Simulation summary

- bare Pt(111) slab, reaction C6H17N2Si* → CH2* + C5H15N2Si* at a full inhibitor layer of bis(dimethylamino)dimethylsilane (bound by SiMe2(NMe2)2 → SiC6H17N2* + ½ H2; 1.2 per nm²), 1.67 nm² supercell: r²SCAN+rVV10 (remark: this method missed its lab check on layers' densities and losses; the products may lie far above their lowest places) reaction energy (to the adsorbed products) -0.03 eV
- amorphous HfO2 with 6.7 OH per nm², reaction Hf(NMe2)4 → HfC8H24N4(H)* (in which the surface's O-H bond parts, with what it took from the surface in brackets; Hf(NMe2)4 = tetrakis(dimethylamido)hafnium) at a full inhibitor layer of pinacolborane (bound by HBpin + H* → BC6H12O2* + H2; 3.3 per nm²), less one molecule per cell,, 1.19 nm² cell: rev-vdW-DF2//r²SCAN+rVV10 (remark: not checked against measurements; one patch of a glass that a learned potential made) reaction energy (from the separated reactants to the adsorbed products) -0.26 eV